RbFeS2O8 (P-3, no. 147), neutral vacancy on the O sublattice (V_O) (2-fold site), 36 atoms/cell / PBEsol+DMFT (remark: not the ground state) / largest paramagnetic-state d-shell local moment at long times 4.731 μ_B / maximum equal-time d-shell moment 4.756 μ_B
TaCrGe, (10-10) surface slab, with a thickness of about 12 Å, orientation given in the ordered crystal's own axes / PBEsol+DMFT / largest paramagnetic-state d-shell local moment at long times 2.308 μ_B / maximum equal-time d-shell moment 2.934 μ_B
rutile vanadium(IV) oxide(101) surface, thickness t = 4.8 Å / PBEsol+DMFT / largest paramagnetic-state d-shell local moment at long times 0.599 μ_B / maximum equal-time d-shell moment 1.595 μ_B / m*/m_band 1.833
RuGeSi (P4/nmm, no. 129) / PBEsol+DMFT / largest paramagnetic-state d-shell local moment at long times 0.085 μ_B / maximum equal-time d-shell moment 1.413 μ_B / m*/m_band 1.089
Ti4CrCN4 (R-3m, no. 166), neutral N-on-C antisite defect (N_C), 40 atoms/cell / PBEsol+DMFT (remark: doubtful: differences from other cells or methods may come from unequal k-meshes, smearings or other settings) / largest paramagnetic-state d-shell local moment at long times 2.113 μ_B / maximum equal-time d-shell moment 2.567 μ_B
Mn2As (F-43m) / PBEsol+DMFT / largest paramagnetic-state d-shell local moment at long times 1.375 μ_B / maximum equal-time d-shell moment 2.443 μ_B / m*/m_band 2.753
HfVS4 (P-3m1, no. 164), Sb-on-Hf substitution (Sb_Hf), 1-in-6 replacement / PBEsol+DMFT / largest paramagnetic-state d-shell local moment at long times 1.068 μ_B / maximum equal-time d-shell moment 1.982 μ_B
B2 CoGa (Pm-3m, no. 221) / PBEsol+DMFT / largest paramagnetic-state d-shell local moment at long times 0.207 μ_B / maximum equal-time d-shell moment 1.369 μ_B
HfCrAlC (P-6m2), neutral Hf vacancy, 32-atom cell / PBEsol+DMFT / largest paramagnetic-state d-shell local moment at long times 1.759 μ_B / maximum equal-time d-shell moment 2.488 μ_B
MnFeAl2 (Cmcm), neutral Fe vacancy, 32-atom cell / PBEsol+DMFT / largest paramagnetic-state d-shell local moment at long times 2.233 μ_B / maximum equal-time d-shell moment 2.683 μ_B
Ba2LaTaO6 (R-3, no. 148), Cu-on-Ta substitution (Cu_Ta), 1-in-4 replacement / PBEsol+DMFT / largest paramagnetic-state d-shell local moment at long times 0.000 μ_B / maximum equal-time d-shell moment 0.945 μ_B
CsCl-type ruthenium monoaluminide, Pt-on-Al substitution (Pt_Al), 1-in-16 replacement / PBEsol+DMFT / largest paramagnetic-state d-shell local moment at long times 0.128 μ_B / maximum equal-time d-shell moment 1.434 μ_B
Mn21Au2C6 (R3m, no. 160), dopants on mutually distant sites / PBEsol+DMFT / largest paramagnetic-state d-shell local moment at long times 0.947 μ_B / maximum equal-time d-shell moment 2.343 μ_B
NiBiO4(110) surface (I4_1md, no. 109), thickness t = 9.5 Å / PBEsol+DMFT / largest paramagnetic-state d-shell local moment at long times 0.931 μ_B / maximum equal-time d-shell moment 1.394 μ_B
CrMnIrSi (F-43m, no. 216) / PBEsol+DMFT / largest paramagnetic-state d-shell local moment at long times 2.708 μ_B / maximum equal-time d-shell moment 3.042 μ_B
La2Ni2Ga (P4/mbm, no. 127) / PBEsol+DMFT / largest paramagnetic-state d-shell local moment at long times 0.057 μ_B / maximum equal-time d-shell moment 1.004 μ_B / m*/m_band 1.155
Co6BPb2 (Fm-3m, no. 225) / PBEsol+DMFT / largest paramagnetic-state d-shell local moment at long times 0.586 μ_B / maximum equal-time d-shell moment 1.517 μ_B / m*/m_band 2.081
TiSn3S6Se2 (P3m1), neutral S vacancy (site 4 of 6), 36-atom cell / PBEsol+DMFT / largest paramagnetic-state d-shell local moment at long times 0.396 μ_B / maximum equal-time d-shell moment 1.487 μ_B
ZrMn2P2 (I4/mmm), (100) surface, 7.6 Å film / PBEsol+DMFT / largest paramagnetic-state d-shell local moment at long times 1.753 μ_B / maximum equal-time d-shell moment 2.498 μ_B / m*/m_band 2.530
Ir2Ni4GaSi (P-4m2), In substituting for Si, 1 in 4 / PBEsol+DMFT / largest paramagnetic-state d-shell local moment at long times 0.299 μ_B / maximum equal-time d-shell moment 1.068 μ_B
pyrite-type palladium dinitride / PBEsol+DMFT / largest paramagnetic-state d-shell local moment at long times 0.000 μ_B / maximum equal-time d-shell moment 0.922 μ_B
NiPt3O8 (P-3m1, no. 164) / PBEsol+DMFT / largest paramagnetic-state d-shell local moment at long times 0.224 μ_B / maximum equal-time d-shell moment 1.240 μ_B
MgLaPd2Ge2 (P-3m1), (10-10) surface, 7.5 Å film / PBEsol+DMFT / largest paramagnetic-state d-shell local moment at long times 0.015 μ_B / maximum equal-time d-shell moment 0.705 μ_B / m*/m_band 1.006
Ni2BiSbAs2 (P2_1, no. 4) / PBEsol+DMFT / largest paramagnetic-state d-shell local moment at long times 0.040 μ_B / maximum equal-time d-shell moment 1.011 μ_B / m*/m_band 1.098
BaMnFeAs2(100) surface (I-4m2, no. 119), thickness t = 7.9 Å / PBEsol+DMFT / largest paramagnetic-state d-shell local moment at long times 3.632 μ_B / maximum equal-time d-shell moment 3.762 μ_B
WTi3O8 (P2/m, no. 10) / PBEsol+DMFT / largest paramagnetic-state d-shell local moment at long times 0.042 μ_B / maximum equal-time d-shell moment 1.147 μ_B
Ti4SiC2 (Cmcm, no. 63) / PBEsol+DMFT / largest paramagnetic-state d-shell local moment at long times 0.105 μ_B / maximum equal-time d-shell moment 1.580 μ_B / m*/m_band 1.155
MnZn2N3 (Cmc21) / PBEsol+DMFT (remark: not the ground state) / largest paramagnetic-state d-shell local moment at long times 1.742 μ_B / maximum equal-time d-shell moment 2.346 μ_B
MnSnSe4 (C2/m, no. 12) / PBEsol+DMFT / largest paramagnetic-state d-shell local moment at long times 3.222 μ_B / maximum equal-time d-shell moment 3.446 μ_B
Mg2NiS4 (Cmmm, no. 65) / PBEsol+DMFT / largest paramagnetic-state d-shell local moment at long times 0.000 μ_B / maximum equal-time d-shell moment 1.045 μ_B
Mn8Si(110) surface (I4/mmm, no. 139), thickness t = 10.4 Å / PBEsol+DMFT / largest paramagnetic-state d-shell local moment at long times 2.897 μ_B / maximum equal-time d-shell moment 3.239 μ_B
FeNiB (Pnma, no. 62), O-on-B substitution (O_B), 1-in-8 replacement / PBEsol+DMFT / largest paramagnetic-state d-shell local moment at long times 1.950 μ_B / maximum equal-time d-shell moment 2.410 μ_B